First-principles data

compound, system, method, charge-state transition level (0/+) referenced to the VBM [eV]
2H-WS2, point defect Cl_S, r2SCAN, 0.89